Simulation summary

rev-vdW-DF2 run on Al(CH3)2Cl adsorbed on Al-terminated Ni2Al3(10-11) finished: zero-point energy change on adsorption = 0 eV, net Bader charge on the adsorbate = -1.25 e, work function change on adsorption (one adsorbate per 1.21 nm²) = 0.07 eV, highest harmonic wavenumber of the adsorbate = 3006 cm-1